Calculated properties

optB88-vdW//rev-vdW-DF2 run on the reaction SiH3Cl* → SiH2Cl* + H* on Mo(110) (remark: the same calculation in rev-vdW-DF2 missed its lab check; it probably has a faster way to split; no saddle, as the path falls straight to the products) finished: barrier along the proposed path, relative to the adsorbed reactant = 0.01 eV, E_max of the proposed path vs. gas-phase reactant = -2.32 eV
r2SCAN with HSE06 band edges run on 4H-SiC (P63mc), Sn on C's site, on the 2b site with 4 Si neighbours at a mean 1.88 Å, in the growth that favours it most, with chemical potentials relative to the elements of 0 eV for Sn and -0.59 eV for C (remark: not converged with the cell's size; not checked against measurements) finished: formation energy E_f of the defect with charge +2 for a Fermi level at the top of the valence band = 6.23 eV, formation energy E_f of the defect with charge +1 for a Fermi level at the top of the valence band = 6.80 eV, formation energy E_f of the defect with charge 0 for a Fermi level at the top of the valence band = 7.91 eV, energy of defect formation with the Fermi level at the gap centre = 7.91 eV
optB86b-vdW on r2SCAN geometries run on WC (P-6m2), Ag migration by the vacancy mechanism, on C's site, paired with a vacancy of C (remark: the same calculation in r2SCAN missed its lab check; an upper bound) finished: Q at fixed vacancy concentration = 2.74 eV
r2SCAN+rVV10 run on slab model of the antipolar orthorhombic Pbca Hf₀.₅Zr₀.₅O₂ (211) surface (free-standing, 5 cation layers), cations ordered in alternating Hf and Zr planes, 4 H₂O added to each face of the 90 Å² surface cell, Miller indices for a 10.0 × 5.2 × 5.1 Å cell (remark: not checked against measurements; sensitive to the arrangement of H) finished: average bond length d_avg of O coordinated to 3 metal atoms at the surface with lower E_vac = 2.14 Å, mean Bader (AIM) charge per O atom bonded to 3 cations at the face whose vacuum level lies lower = -1.32 e, average bond length d_avg of O coordinated to 4 metal atoms at the surface with lower E_vac = 2.17 Å, mean Bader (AIM) charge per O atom bonded to 4 cations at the face whose vacuum level lies lower = -1.34 e, average bond length d of OH with 1 cation neighbor on the lower-vacuum-level side = 2.10 Å, mean q_Bader of OH bound to 1 cation (face with lower E_vac) = -0.69 e
r2SCAN run on amorphous InGaZnO₄ generated with a cooling rate of 270 K/ps, O atom (bonded to 1 In, 1 Ga and 1 Zn; 2.66 Å from the defect) at interstitial H (charge +1; as a hydroxyl; nearest metals Zn at 2.3 Å, In at 2.5 Å, Zn at 2.8 Å, In at 2.9 Å and Zn at 3.1 Å) (remark: such values missed their lab check; a learned potential made the glass) finished: C_Q(¹⁷O) = 5.43 MHz, quadrupolar asymmetry = 0.37
CCSD(T)//ωB97X-D3(BJ) run on the gas-phase dissociation SnF2(NH2)2 → SnF2(NH2) + NH2 (remark: not checked against measurements) finished: D_0 = 3.18 eV
ωB97M-V//ωB97X-D3(BJ) run on gas-phase negative ion formation via e⁻ + ZrHCl₂ → ZrHCl + Cl⁻ (remark: not checked against measurements) finished: thermochemical reaction threshold ΔE(0 K) = 1.76 eV
rev-vdW-DF2 run on HCHO on tetragonal MoSi₂(112) with Si termination (remark: this method missed its lab check) finished: adsorption energy (negative values indicate binding) = -1.79 eV, formation energy w.r.t. CH₄(g) + H₂O(g) + H₂(g) = 0.54 eV
LC-ωPBE-D3(BJ)/SMD//B3LYP-D4 run on the aqueous cleavage of the Sn-O bond of Sn(OH)3-OSn(OH)2CH3 (a cluster model of a tin-oxo resist) by HF2⁻, 3 further explicit waters, etchant at 1 mol/L, a path on which the metal first binds the new group (remark: this method missed its lab check; another path, with a much lower barrier, may be taken instead; the metal has fewer neighbors than in many solids, so may react far more easily than its film; the metal may hold too few waters; ωB97M-V's barriers on metals are below measured ones; forms with a further bridge, which can be much lower, were left out) finished: free energy of activation ΔG_act (25 °C, max. rise from reactants or any prior minimum) = 39.1 kJ/mol, log10 k (Eyring, per bond, k in s⁻¹, 25 °C, 1 M etchant) = 5.9
CCSD(T)//PBE0-D3(BJ) run on the gas-phase reaction Ir(MeCp)(chd) → Ir(MeCp) + chd, chd: 1,3-cyclohexadiene (remark: not checked against measurements) finished: reaction enthalpy at 298 K = 472.9 kJ/mol
transition-state theory on rev-vdW-DF2//r2SCAN+rVV10 run on pristine TiN(100), reaction [C4H9S]* + MoOCl4 → Cl* + [C4H9S]MoOCl3 at a full inhibitor layer of butanethiol (bound by BuSH → C4H9S* + ½ H2; 5.6 per nm²), surface cell area 1.78 nm², p = 10 Pa (remark: not checked against measurements; from a constrained structure, not a true saddle; in the adsorbed product the ligand only bridges to the surface; its electronic state is in doubt; other bonds change too; the adsorbed precursor is ionized, so this holds only at about one per cell; the products lie above the transition state; the reference layer relaxed to a lower form; the top may be a constrained point on the way into the layer; with estimated vibrations) finished: log10 of the net rate per site in s⁻¹ at 250 °C, for this reaction in the absence of competing ones = -15.0, log10 of the net rate per site in s⁻¹ at 400 °C, for this reaction in the absence of competing ones = -12.1, log10 of the net rate per site in s⁻¹ at 550 °C, for this reaction in the absence of competing ones = -10.2
r2SCAN run on F at the coherent interface of W(001) with TiN(001), one solute atom per 0.80 nm², matched at 1:1 surface cells, rotated by 0°, TiN strained by 5.9% and 5.9% (remark: not checked against measurements; an idealized interface, with no sites tried inside the TiN; a lower, rearranged form isn't counted; the host has moments that may be an artifact) finished: free-surface segregation energy of a solute from a substitutional site in bulk W to the TiN fracture surface (negative if bound) = -6.95 eV